DFT results

formula & space group & case & functional & remark & result \\
\hline
AgCu$_{2}$Al$_{3}$ & C2 & (100)-oriented surface, 4.5-Å-thick slab & PBEsol & doubtful & density of states N(E) averaged over approximately E$_{F}$ ± 0.2 eV 0.427 states/eV per atom \\
ordered Hf$_{0.75}$Zr$_{0.25}$O$_{2}$ & P$\bar{4}$2m & $\mathrm{Sc_{Hf}}$ defect (site 2 of 2), sublattice concentration 1/6 & PBEsol & doubtful & net spin magnetic moment per cell 0.226 μB; maximum local spin moment 0.015 μB \\
rutile-type ZrO2 & P42/mnm & F substituting for O, under +1% of biaxial strain in the (001) plane, 25% F & r²SCAN & - & net spin magnetic moment per cell 0.959 μB; maximum local spin moment 0.449 μB \\
chalcopyrite AgGaS$_{2}$ & I$\bar{4}$2d & (110)-oriented surface, 6.1-Å-thick slab & HSE06+D3(BJ)-ATM & - & electron affinity 3.74 eV \\
TiMoN & I4$_{1}$md & - & PBEsol & - & V/N 11.8 Å³/atom \\
SnGeSeTe & Pm & freestanding sheet, 3L & r²SCAN+rVV10 & doubtful & valence band maximum below the vacuum level 3.86 eV \\
Ba2TiPbO6 & P4mm & - & PBEsol & - & lattice parameter a 5.799 Å; cell parameter along the c axis 4.269 Å \\
Hf$_{3}$InN$_{4}$ & Pm$\bar{3}$m & $\mathrm{Sn_{In}}$ defect, sublattice concentration 1/4 & PBEsol & - & lattice parameter a 4.556 Å; doped-site bond distance d$_{avg}$, averaged over the 6 nearest neighbours 2.325 Å; change in average atomic volume 0.600 % \\